DFT results

## MgV2Se4 in Pmc21
r²SCAN+rVV10 results
maximum local moment m_max: 1.94 Bohr magnetons
magnetization: 0.33 T
FM stabilisation energy against the most favourable competing order: 9 meV per magnetic atom

## Fe2GeAs in P-6m2, no. 187
r2SCAN meta-GGA results
maximum local moment m_max: 2.48 Bohr magnetons
magnetization: 0.00 T
abs((N_↑ − N_↓)/(N_↑ + N_↓)) at EF: 0.00 %
FM stabilisation energy against the most favourable competing order: -99 meV per magnetic atom

## Ca4HfSi4O14·5H2O in P1, no. 1
r²SCAN+rVV10 results
crystallographic density Dx: 3.30 g/cc
ΔE vs. competing phases: 46 meV atom⁻¹
atomisation energy per atom: 5.39 eV/atom

## Ti7Ge in C2/m, no. 12
r2SCAN meta-GGA results
remark: the magnetic order is undecided
maximum local moment m_max: 0.56 Bohr magnetons
magnetization: 0.00 T
abs((N_↑ − N_↓)/(N_↑ + N_↓)) at EF: 0.00 %